1. Mg$_{2}$Zn$_{3}$Te$_{5}$ (I-4m2): MACE-MPA-0 (machine-learned potential) (remark: without LO-TO splitting) highest Γ-point phonon frequency 266 cm⁻¹
2. NaIrSe$_{2}$ (R3m): PET-OMat-S (machine-learned potential) (remark: without LO-TO splitting) highest Γ-point phonon frequency 246 cm⁻¹
3. Ca$_{3}$Cd$_{2}$P$_{4}$ (C2/m): HSE06 (remark: without LO-TO splitting) highest Γ-point phonon frequency 413 cm⁻¹
4. In4AlSb3P2 (Cm), +0.5% biaxial strain in the (001) plane: PET-OMAD-S (machine-learned potential) (remark: without LO-TO splitting) highest Γ-point phonon frequency 397 cm⁻¹
5. Ti$_{2}$S (P6$_{3}$/mmc): r²SCAN (remark: without LO-TO splitting) highest Γ-point phonon frequency 357 cm⁻¹
6. Ti$_{3}$NbZn$_{2}$ (P4/mmm): r²SCAN (remark: without LO-TO splitting) highest Γ-point phonon frequency 256 cm⁻¹
7. TiSi$_{3}$O$_{8}$ (C2/m): PET-OMAD-S (machine-learned potential) (remark: without LO-TO splitting) highest Γ-point phonon frequency 872 cm⁻¹
8. MgZn2Cl6 (C2/m), on the lattice of MgCd2Cl6: HSE06+D3(BJ) (remark: without LO-TO splitting) highest Γ-point phonon frequency 302 cm⁻¹
9. Mg$_{2}$CdHgZnS$_{5}$ (Cm): PBEsol (remark: without LO-TO splitting) highest Γ-point phonon frequency 352 cm⁻¹
10. CrNiSe$_{2}$ (P-31m): PET-OMat-S (machine-learned potential) (remark: not the ground state; without LO-TO splitting) highest Γ-point phonon frequency 213 cm⁻¹
11. LaYBi$_{2}$ (R-3m), -1% biaxial strain in the (10-10) plane: MACE-MPA-0 (machine-learned potential) (remark: without LO-TO splitting) highest Γ-point phonon frequency 156 cm⁻¹
12. khatyrkite (Al$_{2}$Cu): r²SCAN (remark: without LO-TO splitting) highest Γ-point phonon frequency 334 cm⁻¹
13. Mg$_{7}$Zn (Fm-3m): PET-MAD-S 1.6 (machine-learned potential) (remark: without LO-TO splitting) highest Γ-point phonon frequency 287 cm⁻¹
14. TaPd$_{2}$Ni (P4/mmm), -2.4% biaxial strain in the (001) plane: r²SCAN (remark: without LO-TO splitting) highest Γ-point phonon frequency 248 cm⁻¹
15. HfPt$_{2}$S$_{4}$Se$_{2}$ (P-3m1): BEEF-vdW (remark: doubtful: it relaxed to a cell whose proportions differ from the given one's by over 8%; without LO-TO splitting) highest Γ-point phonon frequency 317 cm⁻¹
16. Mg$_{2}$ZnPb$_{3}$Se$_{3}$Te$_{3}$ (P31m): PBEsol (remark: without LO-TO splitting) highest Γ-point phonon frequency 238 cm⁻¹